DFT results

Crystal	Symmetry	Method	Remark	Result
Dy2FeC4	Ibam	r²SCAN	4f moments left out	log moment slope with log volume 3.49; hydrostatic bulk modulus 153 GPa
HoPmK₂Te₄	P2/m	r2SCAN+rVV10	-	electron mass (along b) 0.41 m_e; electron mass (along a) 0.46 m_e; electron mass (normal to the ab plane) 0.78 m_e
CeLaBr₆	P-6	r2SCAN+U shifted to the HSE06 gap	-	refractive index at 589 nm (across c) 1.92; refractive index at 589 nm (along c) 1.97
K2CrWN4	P1	HSE	-	calculated band gap 1.59 eV
K5H4Cl	R-3m	r²SCAN	-	formation energy -0.67 eV/atom
Li2In2Te3S	C2	HSE	-	calculated band gap 2.28 eV
Fe(C₃H₆O)₂(SCN)₂	P-1	r2SCAN+rVV10	-	other spins edge below the valence band top 0.74 eV; other spins edge above the conduction band bottom 0.96 eV
Ta₅Ti	P2₁/m	r²SCAN	-	mean Bader charge (Ti) 1.10 e; mean Bader charge (Ta) -0.22 e